r²SCAN predicts that monoclinic Ga7SbSe20 (Cm, No. 8) has a r2SCAN-calculated ε_inf of 10.03.
r²SCAN predicts that Cu2ZnIn2S5 (Cm) has a r2SCAN-calculated ε_inf of 8.11.
r²SCAN gives CsLu2Cu3Se5 (Cmcm) a r2SCAN-calculated ε_inf of 7.78.
r²SCAN gives sulvanite-type copper tantalum telluride a r2SCAN-calculated ε_inf of 8.85.
r²SCAN predicts that Ag2InAlSe4 (I-4) has a r2SCAN-calculated ε_inf of 6.98.
r²SCAN predicts that monoclinic GeTeS (P21/c, No. 14) has a r2SCAN-calculated ε_inf of 7.17.
r²SCAN predicts that trigonal sulphur (S) (P3221, No. 154) has a r2SCAN-calculated ε_inf of 5.49.
r²SCAN predicts that triclinic ZrBiO4 (P-1, No. 2) has a r2SCAN-calculated ε_inf of 5.52.
r²SCAN gives monoclinic lanthanum dioxycarbonate (La2O2(CO3)) (C2/c, No. 15) a r2SCAN-calculated ε_inf of 3.62.
r²SCAN predicts that MgLu2S4 thiospinel has a r2SCAN-calculated ε_inf of 5.03.
r²SCAN predicts that pre-perovskite lead titanium oxide (I4/m, No. 87) has a r2SCAN-calculated ε_inf of 5.31. In experiments on PbTiO3 (P4mm), the electronic permittivity is 6.25.
r²SCAN predicts that Ag2Al2SeS3 (C2) has a r2SCAN-calculated ε_inf of 5.51.